Calculated properties

PBEsol on HSE06 geometries gives the point defect Cl(C) in C (space group Fd-3m, no. 227) (charge 0, spin 3/2, about C2v symmetry, nucleus: C with 4 C at 1.52 to 1.55 Å, 2.29 Å from the atom with the most spin, mean of 4 alike) (remark: the ground state is unsure) an isotropic ¹³C hyperfine coupling constant of 11.2 MHz, an anisotropic ¹³C HFC A_aniso (A∥ = A_iso + 2A_aniso) of 0.93 MHz and a Voronoi atomic spin population ρ of 0.028 electrons.
r2SCAN on HSE06 geometries gives the (V(Si)–C(Si)) defect complex in 4H-SiC (space group P63mc, no. 186) (4H polytype, charge -3, spin 1/2, on the hexagonal site of Si and the quasi-cubic site of Si, about Cs symmetry, nucleus: C with 1 C at 1.67 Å and 3 Si at 1.92 to 1.94 Å, 2.6 Å from the atom with the most spin, mean of 2 alike) (remark: in a test radical the isotropic part was over 25% off the all-electron value) an isotropic ¹³C hyperfine coupling constant of 17.3 MHz and an anisotropic ¹³C HFC A_aniso (A∥ = A_iso + 2A_aniso) of 1.88 MHz.